Computed values

formula  space group  case  functional  median mean free path of heat-carrying phonons [nm]  v_median of heat-carrying phonons [km s⁻¹]  median heat-carrier lifetime [ps]
Rb3BS3  P2_1/c  temperature: 300 K  r2SCAN+rVV10  9.9  1.6  5.2
MgNiP2O7  P-1  temperature: 600 K  r2SCAN+U  13  3.7  2.9
FeO  C2/c  temperature: 600 K  r2SCAN+U  7.2  3.0  2.0
SrScSi4N7  P6_3mc  temperature: 300 K  r2SCAN  51  4.6  11
CoMn3O8  P63mc  at 300 K  r2SCAN+U  110  4.1  27
Ca2Co3O8  P-1  temperature: 600 K  r2SCAN+U  25  3.9  5.5
Ba3Ag2Zn2P4  P-3m1  temperature: 300 K  r2SCAN+rVV10  17  2.1  8.2
YbCl2  Pbca  temperature: 300 K  r2SCAN  20  1.7  12